YGeTe3 (R-3) / HSE06 hybrid DFT / computed direct band gap: 1.63 eV
CsLu3As2Se2 (R-3m) / HSE06 hybrid DFT / computed direct band gap: 1.92 eV